When MgAu2O4 (P21/c) is calculated with r2SCAN, the density is 8.79 g/cm³, the energy above competing phases is 121 meV/atom and the cohesive energy is 3.70 eV/atom.
When RbAg₂Au₃ (P6/mmm, No. 191) is calculated with r2SCAN, the density is 11.25 g/cm³, the cohesive energy is 2.95 eV/atom and the states at Fermi level is 0.255 per eV per atom.
We ran r2SCAN on Y₃CCl₃ (I4₁32, No. 214) and found that its density is 4.24 g/cm³, its energy above competing phases is -3 meV/atom, its cohesive energy is 5.24 eV/atom and its states at Fermi level is 0.27 per eV per atom.
We ran PBEsol on CaMg (Pm-3m) and found that its density is 1.77 g/cm³ and its states at Fermi level is 0.86 per eV per atom.